Relaxed structures from a DFT study of AlMe2(OiPr) adsorbed on bare β-Si3N4(0001)

They can include metastable forms and reference structures, such as a clean host or a free molecule. Learned potentials proposed many of the starting structures, and made any amorphous part.

A slab (AlC5H31N60OSi45), relaxed in r2SCAN+rVV10 with the first 60 atoms held:
143
Lattice="13.1581 0 0 -6.5791 11.3953 0 0 0 31" pbc="T T F"
H 10.907 0.976 5
H 6.859 1.361 5
H 1.971 1.461 5
H 4.328 4.775 5
H 0.28 5.159 5
H 8.55 5.26 5
H -2.251 8.573 5
H 6.859 8.957 5
H 1.971 9.058 5
H 4.546 1.866 5.36
H -0.657 2.727 5.36
H 9.268 3.005 5.359
H -2.033 5.664 5.36
H 5.922 6.525 5.36
H 2.689 6.803 5.359
H 4.546 9.463 5.36
H -0.657 10.323 5.36
H -3.89 10.602 5.359
N 8.772 0 6.197
Si 10.487 0.212 6.197
Si 7.731 1.379 6.197
Si 1.52 2.207 6.197
N -0.203 2.392 6.197
N 4.609 2.426 6.197
N 8.752 2.779 6.197
N 2.193 3.798 6.197
Si 3.908 4.011 6.197
Si 1.152 5.177 6.197
Si 8.099 6.006 6.197
N -1.97 6.225 6.197
N 6.376 6.191 6.197
N 2.173 6.577 6.197
N -4.386 7.597 6.197
Si -2.672 7.809 6.197
Si 7.731 8.975 6.197
Si 1.52 9.804 6.197
N -0.203 9.989 6.197
N 4.609 10.023 6.197
N -4.406 10.375 6.197
N 4.386 0 7.649
N 10.985 1.02 7.649
N 1.97 1.372 7.649
N 6.782 1.406 7.649
Si 5.059 1.591 7.649
Si -1.152 2.42 7.649
Si 9.251 3.586 7.649
N -2.193 3.799 7.649
N 4.406 4.818 7.649
N 0.203 5.205 7.649
N 8.549 5.171 7.649
Si -1.52 5.389 7.649
Si 5.427 6.218 7.649
Si 2.672 7.384 7.649
N 4.386 7.597 7.649
N -2.173 8.617 7.649
N 1.97 8.969 7.649
N 6.782 9.003 7.649
Si 5.059 9.188 7.649
Si -1.152 10.017 7.649
Si -3.908 11.183 7.649
Si 10.504 0.18 9.066
Si 7.75 1.401 9.065
Si 1.488 2.208 9.069
N -0.228 2.359 9.109
N 4.653 2.421 9.112
N 8.74 2.814 9.108
N 2.196 3.795 9.115
Si 3.921 3.985 9.069
Si 1.164 5.196 9.067
Si 8.079 6.019 9.068
N -1.925 6.216 9.11
N 6.349 6.159 9.111
N 2.161 6.611 9.11
N -4.378 7.611 9.123
Si -2.636 7.791 9.122
Si 7.748 9.002 9.072
Si 1.495 9.797 9.096
N -0.226 9.976 9.115
N 4.646 10.004 9.117
N -4.424 10.424 9.116
N 2.198 11.389 9.124
N 10.928 1.026 10.527
N 6.815 1.339 10.535
N 2.009 1.442 10.548
N 4.316 4.821 10.545
N 0.229 5.1 10.526
N 8.604 5.239 10.527
N 6.814 8.94 10.548
N 4.37 0.023 10.595
Si 5.086 1.595 10.631
Si -1.174 2.416 10.623
Si 9.251 3.624 10.625
N 10.962 3.79 10.567
Si -1.52 5.381 10.637
Si 5.416 6.19 10.638
Si 2.674 7.385 10.627
N 4.388 7.584 10.602
N -2.208 8.622 10.595
N 1.988 9.002 10.575
Si 5.083 9.164 10.635
Si -1.2 10.033 10.582
Si -3.924 11.21 10.637
Si 7.986 1.482 11.749
Si 1.312 2.352 11.791
Si 3.859 3.765 11.788
Si 1.349 5.241 11.776
Si 7.925 6.171 11.769
Si -5.172 9.03 11.778
Si 3.886 11.393 11.775
N -0.267 2.37 12.047
N 8.762 2.849 12.037
N 6.341 6.142 12.036
N -1.885 6.19 12.026
N 2.191 6.58 12.031
Si -2.575 7.666 12.04
Si 1.478 9.853 11.951
N 4.59 9.974 12.039
N -0.194 10.112 11.967
N -4.399 10.416 12.045
N 4.644 2.392 12.051
N 8.8 0.038 12.216
N 8.774 7.579 12.233
N 2.181 3.784 12.265
O 1.399 9.172 13.53
H -2.329 9.628 13.591
C -2.111 8.549 13.654
H 3.199 8.213 13.767
Al -0.329 9.925 13.753
H -1.087 8.169 13.868
C 2.452 8.642 14.434
H -2.704 8.181 14.492
H 1.363 6.803 14.612
H 3.474 10.533 14.623
H 5.109 0.238 15.217
H 6.858 0.409 15.332
C 1.791 7.567 15.26
C 3.029 9.768 15.257
C -0.533 11.074 15.283
H 2.53 7.095 15.909
H 1.011 7.992 15.901
H 3.817 9.367 15.897
H 2.268 10.223 15.894
H -0.541 10.53 16.232

A slab (AlC5H31N60OSi45), relaxed in r2SCAN+rVV10 with the first 60 atoms held:
143
Lattice="13.1581 0 0 -6.5791 11.3953 0 0 0 31" pbc="T T F"
H 10.907 0.976 5
H 6.859 1.361 5
H 1.971 1.461 5
H 4.328 4.775 5
H 0.28 5.159 5
H 8.55 5.26 5
H -2.251 8.573 5
H 6.859 8.957 5
H 1.971 9.058 5
H 4.546 1.866 5.36
H -0.657 2.727 5.36
H 9.268 3.005 5.359
H -2.033 5.664 5.36
H 5.922 6.525 5.36
H 2.689 6.803 5.359
H 4.546 9.463 5.36
H -0.657 10.323 5.36
H -3.89 10.602 5.359
N 8.772 0 6.197
Si 10.487 0.212 6.197
Si 7.731 1.379 6.197
Si 1.52 2.207 6.197
N -0.203 2.392 6.197
N 4.609 2.426 6.197
N 8.752 2.779 6.197
N 2.193 3.798 6.197
Si 3.908 4.011 6.197
Si 1.152 5.177 6.197
Si 8.099 6.006 6.197
N -1.97 6.225 6.197
N 6.376 6.191 6.197
N 2.173 6.577 6.197
N -4.386 7.597 6.197
Si -2.672 7.809 6.197
Si 7.731 8.975 6.197
Si 1.52 9.804 6.197
N -0.203 9.989 6.197
N 4.609 10.023 6.197
N -4.406 10.375 6.197
N 4.386 0 7.649
N 10.985 1.02 7.649
N 1.97 1.372 7.649
N 6.782 1.406 7.649
Si 5.059 1.591 7.649
Si -1.152 2.42 7.649
Si 9.251 3.586 7.649
N -2.193 3.799 7.649
N 4.406 4.818 7.649
N 0.203 5.205 7.649
N 8.549 5.171 7.649
Si -1.52 5.389 7.649
Si 5.427 6.218 7.649
Si 2.672 7.384 7.649
N 4.386 7.597 7.649
N -2.173 8.617 7.649
N 1.97 8.969 7.649
N 6.782 9.003 7.649
Si 5.059 9.188 7.649
Si -1.152 10.017 7.649
Si -3.908 11.183 7.649
N 8.778 0.013 9.121
Si 10.519 0.192 9.12
Si 7.749 1.405 9.071
Si 1.498 2.199 9.103
N -0.223 2.375 9.11
N 4.646 2.409 9.116
N 8.736 2.826 9.116
N 2.198 3.792 9.126
Si 3.924 3.98 9.066
Si 1.171 5.199 9.065
Si 8.068 6.007 9.069
N -1.925 6.219 9.113
N 6.351 6.157 9.108
N 2.159 6.614 9.109
N -4.383 7.594 9.115
Si -2.657 7.784 9.069
Si 7.742 8.995 9.068
Si 1.499 9.816 9.068
N -0.232 9.958 9.112
N 4.652 10.014 9.108
N -4.42 10.412 9.11
N 6.817 1.343 10.547
N 4.343 4.831 10.523
N 0.237 5.136 10.538
N 8.589 5.239 10.548
N -2.261 8.62 10.547
N 6.801 8.892 10.523
N 2.023 9.039 10.528
N 10.946 1.024 10.591
N 1.997 1.41 10.589
Si 5.085 1.572 10.634
Si -1.2 2.429 10.569
Si 9.236 3.613 10.636
N 10.952 3.819 10.598
Si -1.493 5.393 10.632
Si 5.404 6.217 10.621
Si 2.67 7.424 10.625
N 4.38 7.59 10.568
Si 5.056 9.181 10.637
Si -1.163 9.991 10.64
Si -3.908 11.184 10.63
N -2.191 11.385 10.61
Si 1.41 5.281 11.75
Si 7.987 1.434 11.778
Si 3.89 3.804 11.775
Si 7.888 6.147 11.791
Si -2.725 7.564 11.787
Si 7.917 9.036 11.777
Si 1.348 9.973 11.77
N -0.188 2.489 11.945
Si 10.587 0.072 12.041
Si 1.48 2.254 11.975
N 4.611 2.395 12.033
N 8.76 2.821 12.046
N 6.309 6.165 12.045
N 2.183 6.649 12.038
N -0.236 9.946 12.037
N 4.694 9.99 12.026
N -4.403 10.376 12.021
N -1.94 6.191 12.051
N 2.226 3.839 12.226
N 2.198 11.381 12.236
N 8.755 7.581 12.264
H 3.858 0.53 13.48
O 1.378 1.672 13.618
H 10.794 2.045 13.567
C 11.05 0.975 13.651
Al -0.381 2.433 13.725
H 12.089 0.631 13.849
C 3.375 0.487 14.452
H 10.472 0.599 14.495
H -3.731 10.933 14.542
H 2.971 2.596 14.561
H -1.519 4.462 14.583
C 2.44 1.646 14.669
C -0.754 3.808 15.018
H 4.154 0.542 15.217
H 0.121 4.432 15.223
C 1.734 1.57 16.003
H -1.133 3.442 15.975
H 1.121 0.665 16.053
H 1.113 2.442 16.202
H 2.478 1.505 16.797

A slab (AlC5H31N60OSi45), relaxed in r2SCAN+rVV10 with the first 60 atoms held:
143
Lattice="13.1581 0 0 -6.5791 11.3953 0 0 0 31" pbc="T T F"
H 10.907 0.976 5
H 6.859 1.361 5
H 1.971 1.461 5
H 4.328 4.775 5
H 0.28 5.159 5
H 8.55 5.26 5
H -2.251 8.573 5
H 6.859 8.957 5
H 1.971 9.058 5
H 4.546 1.866 5.36
H -0.657 2.727 5.36
H 9.268 3.005 5.359
H -2.033 5.664 5.36
H 5.922 6.525 5.36
H 2.689 6.803 5.359
H 4.546 9.463 5.36
H -0.657 10.323 5.36
H -3.89 10.602 5.359
N 8.772 0 6.197
Si 10.487 0.212 6.197
Si 7.731 1.379 6.197
Si 1.52 2.207 6.197
N -0.203 2.392 6.197
N 4.609 2.426 6.197
N 8.752 2.779 6.197
N 2.193 3.798 6.197
Si 3.908 4.011 6.197
Si 1.152 5.177 6.197
Si 8.099 6.006 6.197
N -1.97 6.225 6.197
N 6.376 6.191 6.197
N 2.173 6.577 6.197
N -4.386 7.597 6.197
Si -2.672 7.809 6.197
Si 7.731 8.975 6.197
Si 1.52 9.804 6.197
N -0.203 9.989 6.197
N 4.609 10.023 6.197
N -4.406 10.375 6.197
N 4.386 0 7.649
N 10.985 1.02 7.649
N 1.97 1.372 7.649
N 6.782 1.406 7.649
Si 5.059 1.591 7.649
Si -1.152 2.42 7.649
Si 9.251 3.586 7.649
N -2.193 3.799 7.649
N 4.406 4.818 7.649
N 0.203 5.205 7.649
N 8.549 5.171 7.649
Si -1.52 5.389 7.649
Si 5.427 6.218 7.649
Si 2.672 7.384 7.649
N 4.386 7.597 7.649
N -2.173 8.617 7.649
N 1.97 8.969 7.649
N 6.782 9.003 7.649
Si 5.059 9.188 7.649
Si -1.152 10.017 7.649
Si -3.908 11.183 7.649
N 8.765 0.007 9.124
Si 10.507 0.182 9.073
Si 7.753 1.419 9.07
Si 1.476 2.2 9.105
N -0.239 2.368 9.111
N 4.642 2.405 9.111
N 8.729 2.835 9.118
N 2.201 3.791 9.12
Si 3.917 3.986 9.075
Si 1.171 5.197 9.067
Si 8.067 6.003 9.075
N 6.341 6.147 9.119
N -1.935 6.219 9.102
N 2.179 6.607 9.111
N 8.756 7.594 9.115
Si -2.674 7.778 9.062
Si 7.719 8.987 9.129
Si 1.494 9.81 9.069
N -0.235 9.981 9.113
N 4.654 10.009 9.116
N -4.405 10.382 9.079
N 10.881 1.052 10.527
N 0.228 5.133 10.519
N 8.608 5.258 10.548
N -2.247 8.622 10.521
N 2.024 9.032 10.53
Si -3.956 11.174 10.532
N 1.972 1.396 10.561
N 6.804 1.372 10.556
Si 5.086 1.574 10.585
Si -1.169 2.425 10.642
Si 9.253 3.639 10.639
N -2.198 3.813 10.582
N 4.381 4.746 10.586
Si -1.497 5.388 10.626
Si 2.692 7.409 10.632
N 4.413 7.584 10.599
N 6.862 9.057 10.639
Si -1.154 9.955 10.63
Si 5.426 6.181 10.661
Si 5.114 9.179 10.651
N -2.199 11.389 10.71
Si 10.437 0.013 11.781
Si 7.964 1.49 11.797
Si 3.769 3.728 11.794
Si 1.365 5.268 11.76
Si 7.944 6.223 11.787
Si -2.716 7.564 11.768
Si 1.358 9.954 11.782
Si 1.327 2.193 12.003
N 4.43 2.237 12.033
N -0.285 2.308 12.035
N 8.765 2.847 12.047
N 6.364 6.147 12.046
N -1.892 6.215 12.03
N 2.182 6.622 12.024
N -0.225 9.946 12.023
N 4.533 9.983 12.015
N -4.223 10.452 12.036
Si 7.818 9.168 12.149
N 2.128 3.805 12.208
N -4.348 7.633 12.235
N 8.753 0.021 12.258
Al 3.598 0.418 12.836
O 2.048 1.425 13.349
H 6.085 8.276 13.619
C 6.822 9.076 13.7
H 6.295 9.997 13.932
H 5.812 0.057 13.988
H 0.235 0.782 14.092
C 4.777 0.057 14.333
C 1.145 1.203 14.521
H 0.307 3.194 14.475
H 7.505 8.823 14.516
H -1.964 10.49 14.825
H -4.481 10.713 14.994
H 4.675 0.842 15.088
C 0.851 2.543 15.158
C 1.78 0.234 15.485
H 1.777 3.027 15.473
H 2.631 0.679 15.999
H 0.227 2.385 16.04
H -5.548 11.36 16.232

A slab (AlC5H31N60OSi45), relaxed in r2SCAN+rVV10 with the first 60 atoms held:
143
Lattice="13.1581 0 0 -6.5791 11.3953 0 0 0 31" pbc="T T F"
H 10.907 0.976 5
H 6.859 1.361 5
H 1.971 1.461 5
H 4.328 4.775 5
H 0.28 5.159 5
H 8.55 5.26 5
H -2.251 8.573 5
H 6.859 8.957 5
H 1.971 9.058 5
H 4.546 1.866 5.36
H -0.657 2.727 5.36
H 9.268 3.005 5.359
H -2.033 5.664 5.36
H 5.922 6.525 5.36
H 2.689 6.803 5.359
H 4.546 9.463 5.36
H -0.657 10.323 5.36
H -3.89 10.602 5.359
N 8.772 0 6.197
Si 10.487 0.212 6.197
Si 7.731 1.379 6.197
Si 1.52 2.207 6.197
N -0.203 2.392 6.197
N 4.609 2.426 6.197
N 8.752 2.779 6.197
N 2.193 3.798 6.197
Si 3.908 4.011 6.197
Si 1.152 5.177 6.197
Si 8.099 6.006 6.197
N -1.97 6.225 6.197
N 6.376 6.191 6.197
N 2.173 6.577 6.197
N -4.386 7.597 6.197
Si -2.672 7.809 6.197
Si 7.731 8.975 6.197
Si 1.52 9.804 6.197
N -0.203 9.989 6.197
N 4.609 10.023 6.197
N -4.406 10.375 6.197
N 4.386 0 7.649
N 10.985 1.02 7.649
N 1.97 1.372 7.649
N 6.782 1.406 7.649
Si 5.059 1.591 7.649
Si -1.152 2.42 7.649
Si 9.251 3.586 7.649
N -2.193 3.799 7.649
N 4.406 4.818 7.649
N 0.203 5.205 7.649
N 8.549 5.171 7.649
Si -1.52 5.389 7.649
Si 5.427 6.218 7.649
Si 2.672 7.384 7.649
N 4.386 7.597 7.649
N -2.173 8.617 7.649
N 1.97 8.969 7.649
N 6.782 9.003 7.649
Si 5.059 9.188 7.649
Si -1.152 10.017 7.649
Si -3.908 11.183 7.649
N 8.749 0.01 9.097
Si 10.472 0.215 9.099
Si 7.732 1.41 9.073
Si 1.526 2.211 9.104
N -0.208 2.36 9.097
N 4.651 2.415 9.115
N 8.738 2.82 9.112
N 2.215 3.806 9.107
Si 3.935 3.994 9.074
Si 1.182 5.195 9.063
Si 8.069 5.993 9.072
N -1.916 6.213 9.12
N 6.343 6.159 9.115
N 2.164 6.626 9.121
N 8.775 7.574 9.097
Si -2.667 7.776 9.063
Si 7.736 8.964 9.1
Si 1.487 9.818 9.062
N -0.241 9.951 9.12
N 4.643 10.038 9.108
N -4.433 10.399 9.105
N 10.812 1.107 10.53
N 6.773 1.305 10.536
N 4.32 4.885 10.534
N 0.249 5.084 10.533
N 8.643 5.211 10.528
N -2.292 8.635 10.535
N 6.794 8.805 10.531
N 2.048 9.065 10.532
N 2.108 1.467 10.556
Si 5.037 1.57 10.639
Si -1.159 2.369 10.574
Si 9.274 3.575 10.639
Si -1.471 5.376 10.638
Si 5.425 6.255 10.647
Si 2.663 7.435 10.642
Si 5.118 9.232 10.6
Si -1.185 9.981 10.641
Si -3.956 11.198 10.601
N -2.147 3.783 10.666
N 4.38 7.663 10.69
N -2.235 11.359 10.675
Si 7.928 1.423 11.77
Si 3.849 3.83 11.768
Si 1.383 5.299 11.765
Si 7.967 6.13 11.775
Si -2.684 7.536 11.757
Si 1.306 9.958 11.757
N -0.122 1.897 11.864
N 5.057 10.4 11.899
N -4.892 10.51 11.884
Al 0.06 0.032 12.029
N 4.612 2.443 12.016
N 8.715 2.796 12.021
N -1.841 6.207 12.046
N 6.384 6.15 12.024
N 2.134 6.683 12.046
N -0.268 9.909 12.045
Si 10.502 0.3 12.07
Si 1.551 2.217 12.058
Si 7.668 8.908 12.062
N 2.177 3.857 12.226
N -4.325 7.563 12.2
N 2.168 11.356 12.2
O 1.774 1.397 13.438
H 4.347 0.482 13.591
H 10.807 2.259 13.58
H 5.769 8.304 13.576
C 10.857 1.177 13.681
C 6.735 8.792 13.679
H 11.829 0.929 14.117
H -3.365 10.603 14.067
H 6.572 9.765 14.152
C 3.66 0.155 14.371
H 10.087 0.863 14.392
H 7.347 8.197 14.362
H 3.968 2.859 14.479
C 2.593 1.201 14.613
C 3.161 2.511 15.123
H 2.389 3.277 15.194
H -2.357 11.392 15.293
H 1.879 0.824 15.353
H 3.576 2.349 16.12

The free adsorbate (AlC5H13O), relaxed in r2SCAN+rVV10:
20
AlC5H13O
Al -1.232 0.319 -0.497
C -2.776 -0.212 -1.548
H -3.178 0.624 -2.127
H -3.593 -0.552 -0.904
H -2.547 -1.022 -2.243
C -1.249 1.836 0.729
H -2.228 2.319 0.779
H -0.523 2.599 0.431
H -0.977 1.54 1.747
C 1.479 -1.815 0.889
C 1.465 -0.784 -0.228
C 2.064 0.54 0.222
O 0.15 -0.63 -0.711
H 2.498 -2.016 1.226
H 1.034 -2.75 0.547
H 0.901 -1.45 1.742
H 2.067 -1.17 -1.063
H 2.019 1.276 -0.583
H 1.518 0.935 1.083
H 3.109 0.414 0.511
